Simulation summary

Formula & Symmetry & System & Method & Remark & Isotropic component of the ⁴⁵Sc hyperfine interaction [MHz] & Anisotropic hyperfine constant b of ⁴⁵Sc (A∥ = a + 2b) [MHz] \\
\hline
wurtzite GaN & P63mc & Li on Ga's site next to Sc on Ga's site, charge 0, spin 1, about Cs symmetry, nucleus: Sc with 4 N at 2.02 to 2.11 Å, part of the defect, 4.61 Å from the atom with the most spin & HSE06 hybrid DFT & transition-metal guests' couplings missed their lab check & 1.59 & 1.24 \\
MgO & Fm$\bar{3}$m & F$_\text{O}$–Sc$_\text{Mg}$, charge 0, spin 1, about Cs symmetry, nucleus: Sc with 5 O at 2.19 to 2.26 Å and 1 F at 2.34 Å, part of the defect and with the most spin & DD-PBE0 on HSE06 geometries & transition-metal guests' couplings missed their lab check; the ground state is unsure; the orbital term is left out, and may be large & 77.8 & -19.6 \\
HfZrO4 & Pc & Sc on Hf's site next to Sc on Hf's site, polar orthorhombic phase, Hf and Zr in alternate (001) planes, charge -1, spin 1/2, about C1 symmetry, nucleus: Sc with 7 O at 2.06 to 2.30 Å, part of the defect, 2.25 Å from the atom with the most spin & HSE06 hybrid DFT & transition-metal guests' couplings missed their lab check; this charge is never the stable one & -11.2 & 0.47 \\
4H-SiC & - & Sc$_\text{Si}$–C$_\text{i}$, 4H polytype, charge 0, spin 1/2, on the quasi-cubic site of Si, about Cs symmetry, nucleus: Sc with 6 C at 2.09 to 2.61 Å, part of the defect, 2.34 Å from the atom with the most spin & DD-PBE0 on HSE06 geometries & transition-metal guests' couplings missed their lab check & -29.9 & 8.19 \\